With ωB97M-V/SMD//B3LYP-D4, we obtain for the aqueous cleavage of the Al-O bond of [Al(OH)3-OSi(OH)3]⁻ (a cluster model of a silicate of Al) by water (3 further explicit waters, in pure water, hydrolysis) (remark: this method missed its lab check; includes the metal's uptake of water; the metal may hold too few waters; forms with a further bridge, which can be much lower, were left out) a Gibbs free energy of association of the separated reactants into the reactant complex at 25 °C of -0.2 kJ mol⁻¹, a Gibbs energy of the transition state relative to the separated reactants (Al-O breaks and 2 H transfers, 25 °C) of 72.9 kJ/mol and a ΔG(separated reactants → product complex) at 25 °C of 18.3 kJ mol⁻¹. With LC-ωPBE-D3(BJ)/SMD//B3LYP-D4, we obtain for the aqueous cleavage of the Si-H bond of Si(OH)-H on an edge of a ten-atom cage cut from silicon and capped with H, as on a (100) face (a cluster model of silicon) by water (extra explicit H2O: 3, medium: pure water, mechanism: associative) (remark: this method missed its lab check) a Gibbs free energy of association of the separated reactants into the reactant complex at 25 °C of 9.9 kJ mol⁻¹, a G(adduct intermediate) − G(separated reactants) at 25 °C of 93.7 kJ mol⁻¹, a ΔG(TS2) vs. separated reactants (Si-H breaks, 2 H transfers, 25 °C) of 104.5 kJ mol⁻¹ and a ΔG(separated reactants → product complex) at 25 °C of -59.9 kJ mol⁻¹. With ωB97M-V/SMD//B3LYP-D4, we obtain for the aqueous cleavage of the Si-H bond of Si-H at a corner of a ten-atom cage cut from silicon and capped with H, as on a (111) face (a cluster model of silicon) by HF (3 extra explicit H2O, [etchant] = 1 M, direct route, no adduct) (remark: this method missed its lab check) a Gibbs free energy of association of the separated reactants into the reactant complex at 25 °C of 28.4 kJ mol⁻¹, a relative Gibbs free energy of the TS for Si–F formation, Si–H cleavage and 3 H transfers at 25 °C (separated reactants = 0) of 127.8 kJ mol⁻¹ and a ΔG(separated reactants → product complex) at 25 °C of -23.6 kJ mol⁻¹. Calculations on Si-Si scission by F⁻(aq) (Si model cluster: Si(OH)$_3$-SiH$_3$) (1 further explicit water, etchant at 1 mol/L, associative path) with PBE0-D3(BJ)/SMD//B3LYP-D4 (remark: this method missed its lab check; with so few waters the separated reactants lie too high, so the etchant seems too reactive) yield a Gibbs free energy of association of the separated reactants into the reactant complex at 25 °C of -19.0 kJ mol⁻¹, a ΔG of TS1 for Si-F bond formation at 25 °C with respect to the separate reactants of 8.7 kJ mol⁻¹, a G(adduct intermediate) − G(separated reactants) at 25 °C of -7.3 kJ mol⁻¹, a G$_{TS2}$ − ΣG(isolated reactants) at 25 °C (cleavage of the Si–Si bond and transfer of H) of 2.3 kJ mol⁻¹ and a ΔG(separated reactants → product complex) at 25 °C of -91.7 kJ mol⁻¹.